HISS run on Si dangling bond (backed by two O and one Si) with added Cl near the interface of SiO2 on Si(001) (model 2), 0.9 Å into the a-SiO₂ from interface 1 (remark: one site in one model; shallow levels aren't counted; a lower structure may be missing) finished: stable charge across the gap of Si = 0.00 e